According to PET-MAD-S 1.6 (machine-learned potential), SnCd3S2Se2 in R3m (remark: without LO-TO splitting) has a highest phonon wavenumber at q = 0 (without LO–TO splitting) of 249 cm⁻¹.
According to TASK, Hf2ZrS2Se4 in C2/m (biaxially strained by -1% in the (001) plane) has a calculated smallest valence-to-conduction band gap at the same k-point of 1.446 eV.
At the WC level, NiAuTe in F-43m shows a density of electronic states g(E) within roughly 0.2 eV on either side of the Fermi level of 0.508 states/eV per atom and an average electron speed at the Fermi level of 6.288 10⁵ m/s.
According to r2SCAN+rVV10, Ta4Cr in R-3m has an average volume per atom of 17 Å3/atom.
According to GGA-PBEsol, TiPd2Cd in P4/mmm (constrained to the TiPd2In lattice) has a density of electronic states g(E) within roughly 0.2 eV on either side of the Fermi level of 0.998 states/eV per atom, an average electron speed at the Fermi level of 2.697 10⁵ m/s, a Drude ħω_p (rms average over x, y and z) of 4.279 eV, a ħω_p,ab of 4.456 eV, a Drude ħω_p (c-axis component) of 3.901 eV and an orientation-averaged ρλ product of 10.11 10⁻¹⁶ Ω m².
According to MACE-MPA-0 (machine-learned potential), TiNbAl in P63/mmc (+3.6% shear strain between [11-20] and [1-100]) (remark: without LO-TO splitting) has a highest phonon wavenumber at q = 0 (without LO–TO splitting) of 353 cm⁻¹.
At the r2SCAN50 level, YCrF6 in R-3 shows a magnetic moment of 0.4 μB/atom.
According to r2SCAN+D3(BJ), HfTi2Se6 in R-3 has a ΔE_f of -1.4 eV/atom.
At the DFT-LDA level, Sr3Se2Te in P-3m1 shows a ΔE_f of -2.0 eV/atom.
At the AM05 level, Ni6GeSi2 in P-6 (constrained to the Pd6GeSi2 lattice) shows a calculated VBM–CBM gap of 0.0 eV.
According to r²SCAN, Hf2GaSb3 in P-4m2 has a ΔE_f of -0.5 eV/atom.
At the r2SCANh level, KAgSe in P4/nmm shows a calculated smallest valence-to-conduction band gap at the same k-point of 1.472 eV.